Calculated properties

Task: estimate the r2SCAN result for the (111) surface of Ta4NbB6 (Cmmm).
Answer: surface formation energy 3.06 J m-2

Task: estimate the r2SCAN result for the (100) ZnIr2Hf surface (Fm-3m, #225).
Answer: surface formation energy 2.65 J m-2

Q: What does r2SCAN give for the (101) GeSe2 surface (Fdd2, #43)?
A: The surface formation energy is 0.23 J m-2.

Q: What does r2SCAN+rVV10 give for the (331) antifluorite K2O surface (Fm-3m, #225)?
A: The surface formation energy is 0.41 J m-2.

Task: estimate the r2SCAN result for the (101) ordered ZnGeAs0.5P1.5 surface (C2, #5).
Answer: surface formation energy 0.88 J m-2

Q: What does r2SCAN+rVV10 give for the (310) Al2SeS2 surface (I41md, #109)?
A: The surface formation energy is 0.64 J m-2.

Q: What does r2SCAN give for the (110) BaGe6N8 surface (Imm2, #44) (remark: may be polar)?
A: The surface formation energy is 1.94 J m-2.

Task: estimate the r2SCAN result for the (112) AgLi3S2 surface (Ibam, #72).
Answer: surface formation energy 0.58 J m-2

Q: What does r2SCAN give for the (112) TiLi2TeO6 surface (Pnn2, #34)?
A: The surface formation energy is 1.11 J m-2.

Q: What does r2SCAN+rVV10 give for the (100) Al2Zn5S8 surface (I-4m2, #119)?
A: The surface formation energy is 0.67 J m-2.

Task: estimate the r2SCAN result for the (103) RhFe4Si surface (P4/mmm, #123).
Answer: surface formation energy 2.24 J m-2

Task: estimate the r2SCAN+rVV10 result for the (100) surface of Bi5Se8 (F-43m).
Answer: surface formation energy 0.25 J m-2

Q: What does r2SCAN+rVV10 give for the (221) GaLa3Te6 surface (Cmc21, #36)?
A: The surface formation energy is 0.50 J m-2.

Q: What does r2SCAN give for the (11-2) MgCu2SiTeSe3 surface (Cm, #8)?
A: The surface formation energy is 0.44 J m-2.

Q: What does r2SCAN+rVV10 give for the (10-12) surface of Ca3BiN (P63/mmc)?
A: The surface formation energy is 1.04 J m-2.

Task: estimate the r2SCAN result for the (10-11) Fe6Ge2Si surface (P-62m, #189).
Answer: surface formation energy 1.57 J m-2